Crystal, Symmetry, Functional, Result
AlHg2AgTe4, I-42m, "the study of doping limits (r²SCAN, against HSE06's band edges)", n-type doping limit below the conduction-band bottom -0.029 eV; p-type doping limit above the valence-band top 0.27 eV
GaNaO2, Pna2_1, "the study of doping limits (r²SCAN, against HSE06's band edges)", n-type doping limit below the conduction-band bottom -0.93 eV; p-type doping limit above the valence-band top 1.09 eV
GaHg2CuSe4, I-4, "the study of doping limits (r²SCAN+rVV10, against HSE06's band edges)", n-type doping limit below the conduction-band bottom -0.25 eV; p-type doping limit above the valence-band top 0.11 eV; higher doping limit 0.11 eV
In2CuSe3Br, P1, "the study of doping limits (r²SCAN, against HSE06's band edges)", n-type doping limit below the conduction-band bottom 0.57 eV; p-type doping limit above the valence-band top 0.17 eV
NaPH2, C2/c, "the study of doping limits (r²SCAN+rVV10, against HSE06's band edges)", n-type doping limit below the conduction-band bottom 0.96 eV
perovskite BiSrO3, -, "the study of doping limits (r²SCAN+rVV10, against HSE06's band edges)", n-type doping limit below the conduction-band bottom 0.48 eV
SnHgAg2Te2Se2, C2, "the study of doping limits (r²SCAN+rVV10, against HSE06's band edges)", n-type doping limit below the conduction-band bottom -0.15 eV; p-type doping limit above the valence-band top 0.23 eV; lower doping limit -0.15 eV
AgGaTe2, I-42d, "the study of doping limits (r²SCAN, against HSE06's band edges)", n-type doping limit below the conduction-band bottom 0.33 eV; p-type doping limit above the valence-band top -0.31 eV